Simulation summary

Crystal  Symmetry  System  Method  Remark  Result
TiV2Si6  C222  -  LDA  -  average DOS within approximately ±0.2 eV of the Fermi level 0.341 states/eV per atom
Ag2HgSnS3Se  Cm  P replacing S (P_{S}) (site 1 of 2), 1 in 12  r²SCAN+D3(BJ)-ATM  -  computed occupied-unoccupied gap 0.063 eV
TiCoNi2Al2(010) surface  Cmmm  12.4 Å film  optPBE-vdW  doubtful: it includes the strain energy of another functional's geometry  surface formation energy 1.42 J/m^2
potassium metaniobate  P4mm  Ca replacing K (Ca_{K}), 1 in 8  PBEsol  -  a-axis length 3.984 angstrom; average nearest-neighbor distance at the 12-coordinate dopant site 2.756 angstrom